Calculations on GaTiO3 (space group R3c) with LDA yield an enthalpy of formation of -2.6 eV atom⁻¹.
With LDA, we obtain for wurtzite SiGe (space group P63mc) an enthalpy of formation of 0.0 eV atom⁻¹.
With LDA, we obtain for AuAgBa2As2 (space group P-6m2) an enthalpy of formation of -0.9 eV atom⁻¹.
With PBE, we obtain for Mg3O2Te (space group P-3m1) an enthalpy of formation of -1.6 eV atom⁻¹.
With PBE+U, we obtain for CrV3O4F4 (space group Ama2) an enthalpy of formation of -2.8 eV atom⁻¹.
Calculations on Ta3Ca2NaO10 (space group P4/mmm) with r2SCAN yield an enthalpy of formation of -3.1 eV atom⁻¹.
Calculations on Al3Pd3Sc2 (space group P-4m2) with MACE-MPA-0 (machine-learned potential) yield an enthalpy of formation of -0.7 eV atom⁻¹.
Calculations on PbSi (space group P63mc) with PET-OMAD-S (machine-learned potential) yield an enthalpy of formation of 0.5 eV atom⁻¹.
With r2SCAN, we obtain for IrMnBaAs2 (space group I-4m2) (remark: doubtful: it includes the strain energy of another functional's geometry) an enthalpy of formation of -0.8 eV atom⁻¹.
With WC, we obtain for SnCdSi2O7 (space group C2) (remark: doubtful: it includes the strain energy of another functional's geometry) an enthalpy of formation of -2.2 eV atom⁻¹.
With PET-OMAD-S (machine-learned potential), we obtain for Hg4SSeTe2 (space group R3m) an enthalpy of formation of -0.1 eV atom⁻¹.
Calculations on BiTiLa2O6 (space group R3) with PBEsol (remark: doubtful: it includes the strain energy of another functional's geometry) yield an enthalpy of formation of -2.7 eV atom⁻¹.
With r2SCAN+rVV10, we obtain for Mo2S3Se (space group Cm) (remark: doubtful: it includes the strain energy of another functional's geometry) an enthalpy of formation of -1.0 eV atom⁻¹.
Calculations on Ga6AlSb2As5 (space group Cm) with PBE yield an enthalpy of formation of -0.3 eV atom⁻¹.
With PBE, we obtain for HfSiO4 (space group P-4m2) an enthalpy of formation of -2.6 eV atom⁻¹. Experiment gives HfSiO4 (hafnon (zircon structure), I41/amd) a formation enthalpy of -2050.6 kJ/mol, or -3.5422 eV/atom (298 K, drop solution calorimetry).
With LDA, we obtain for Al2SeS (space group P-6m2) an enthalpy of formation of -0.8 eV atom⁻¹.
With MACE-MPA-0 (machine-learned potential), we obtain for B3AlN2Sb2 (space group P3m1) an enthalpy of formation of 0.2 eV atom⁻¹.
Calculations on CoPd5Si2Ge (space group Pm) with r2SCAN (remark: doubtful: it includes the strain energy of another functional's geometry) yield an enthalpy of formation of -0.5 eV atom⁻¹.
With PBE, we obtain for In3AlAs4 (space group P-43m) an enthalpy of formation of -0.3 eV atom⁻¹.
Calculations on SmTe (space group P63/mmc) (started as NiAs type) with PET-OMat-S (machine-learned potential) yield an enthalpy of formation of -1.4 eV atom⁻¹.
With r2SCAN, we obtain for MoTa2C3 (space group C2/m) an enthalpy of formation of -0.5 eV atom⁻¹.
With PBEsol, we obtain for NiTi3O6 (space group R3) (remark: doubtful: it includes the strain energy of another functional's geometry) an enthalpy of formation of -2.6 eV atom⁻¹.
With optB88-vdW, we obtain for Sc5Al3N8 (space group Pm) (Pm order with 33% unlike pairs) (remark: doubtful: it includes the strain energy of another functional's geometry) an enthalpy of formation of -1.9 eV atom⁻¹.
With PBEsol, we obtain for AgY2O4 (space group I4/mmm) an enthalpy of formation of -2.6 eV atom⁻¹.
Calculations on Mg4OSe3 (space group R3m) with PBE yield an enthalpy of formation of -1.4 eV atom⁻¹.
Calculations on Ni2Ru3CoSi3 (space group I-4m2) with SevenNet-l3i5 (machine-learned potential) yield an enthalpy of formation of 0.0 eV atom⁻¹.
Calculations on Ni5Te8 (space group C2/m) with PET-OMat-S (machine-learned potential) yield an enthalpy of formation of -0.2 eV atom⁻¹.
With RPBE, we obtain for MoTa5C6 (space group Cmmm) (remark: doubtful: it includes the strain energy of another functional's geometry) an enthalpy of formation of -0.5 eV atom⁻¹.
Calculations on ZnMg6O7 (space group R-3m) with SevenNet-0 (machine-learned potential) yield an enthalpy of formation of -2.5 eV atom⁻¹.
With PBEsol, we obtain for VFeSb (space group F-43m) an enthalpy of formation of -0.3 eV atom⁻¹.
With MACE-MPA-0 (machine-learned potential), we obtain for AlGaScLuO6 (space group Cm) an enthalpy of formation of -3.1 eV atom⁻¹.
With r2SCAN, we obtain for GaAlNAs (space group P1) an enthalpy of formation of -0.4 eV atom⁻¹.